Computed values

Crystal, Symmetry, System, Functional, Remark, Result
Pb4MgSe5, C2/m, "(100) face, 12.2 Å slab", PBEsol, -, ionization energy 4.4 eV
Ag5Pt7, C2/m, "(001) face, 13.7 Å slab", PBEsol, -, surface energy 1.5 J/m²
AlCoLa2O6, R-3, "(11-20) face, 5.4 Å slab", EV93, doubtful, ionization energy 4.5 eV
Ga2PAs, -, "film with its surfaces parallel to the (010) planes, t_film ≈ 14 Å, surface ∥ parent {11-20}_hex, N replacing the outermost As", r2SCAN, -, electron affinity 4.1 eV
sillimanite (Al2SiO5), -, "substitutional Fe impurity at the Al site (6-fold site), 1 in every 8 substituted", WC, -, net spin moment of the cell 5 μB; largest spin moment on one atom 4.083 μB
ZnAu8Hf2, Immm, "(010) face, 9.8 Å slab", N12, doubtful: it includes the strain energy of another functional's geometry, surface energy 1.3 J/m²
Al3Ni2Rh, P4/mmm, "substitutional Ag impurity at the Ni site, 1 in every 8 substituted", PBEsol, -, density of states within about 0.4 eV of the Fermi level 0.391 states/eV per atom
CuNi4Y2As3, P-4m2, "neutral Ni vacancy (site 2 of 3), 30-atom simulation cell", r²SCAN+rVV10, -, density of states within about 0.4 eV of the Fermi level 0.513 states/eV per atom
NiRh5S8, I-4m2, "neutral Rh vacancy (4-fold site), 28-atom simulation cell", r2SCAN, -, density of states within about 0.4 eV of the Fermi level 0.644 states/eV per atom
Bi3Sb3S4Te5, P1, "substitutional Si impurity at the Bi site (next to 3 S and 3 Te), 1 in every 6 substituted", rVV10, doubtful, substitution energy 0.6 eV
AuCsS, Cmcm, "(100) face, 10.4 Å slab", TM, -, ionization energy 4.1 eV
VHfS2Se2, Pm, "two-dimensional crystal, 1 layer thick", HISS, -, magnetic moment 0.2 μB per atom
PtWNb6, I4/mmm, "(100) face, 11.4 Å slab", r2SCAN, -, surface energy 2.4 J/m²
SnTaS4, C2/m, -, rVV10, without LO-TO splitting, highest zone-center phonon 332 cm⁻¹
HgZn5S3Se3, Pmm2, "neutral Se vacancy (site 1 of 3), 24-atom cell", HSE06, -, calculated widest gap near the Fermi level 2.403 eV; calculated gap between filled and empty levels 2.403 eV
AlIn6PSb6, P1, "substitutional Pb impurity at the In site (site 3 of 3), 1 in every 12 substituted", HSE06, -, calculated widest gap near the Fermi level 0.238 eV; calculated gap between filled and empty levels 0.000 eV
CaRuP, P4/nmm, "(101) surface, 10.4 Å film", r2SCAN, -, mean distance to the nearest neighbour 2.451 Å; distance between the film's outermost nuclei 8.824 Å; shortest distance between two atoms 2.249 Å
Gd2SrO4, Fd-3m, "neutral Gd vacancy, supercell size: 28 atoms, reference: pure elements", SevenNet-l3i5 (machine-learned potential), -, formation energy 12.1 eV
Zn4ZrHf, Immm, -, OFR2, doubtful: it includes the strain energy of another functional's geometry, formation energy -0.3 eV per atom
Sn2PbK2Se4, C2/m, -, PBEsol, doubtful, hole mass (harmonic mean over directions) 0.259 m_e
Sr3TaNbO8, R3m, -, r2SCAN, -, electron effective mass 0.44 electron masses
SnVHf2S8, P2/m, "two-dimensional crystal, number of layers: 2", HSE06+D3(BJ), -, largest spin moment on one atom 1.078 μB
SnAu2Mg4, R-3m, -, PBEsol, -, volume 21 Å³ per atom
CaY2Al9, R-3m, "neutral Y-on-Al antisite (site 2 of 3), 48-atom cell", r2SCAN, -, mean outward shift of the defect site's first shell of neighbours 0.119 Å; largest shift of a host atom 0.141 Å